1. YMo5 (P4/mmm): DFT (LDA) density of states within about 0.2 eV of the Fermi level 0.811 states/eV per atom
2. InGaSb2 (P2/m): mBEEF density of states within about 0.2 eV of the Fermi level 0.509 states/eV per atom, mean Fermi velocity 8.622 10⁵ m/s
3. HfAuAl (P63/mmc), on the lattice of NbAuAl: DFT-HSE06 density of states within about 0.2 eV of the Fermi level 0.559 states/eV per atom
4. L11 PtCu, +4.5% biaxial strain in the (11-20) plane, other dimensions held: DFT (LDA) density of states within about 0.2 eV of the Fermi level 0.480 states/eV per atom, mean Fermi velocity 6.877 10⁵ m/s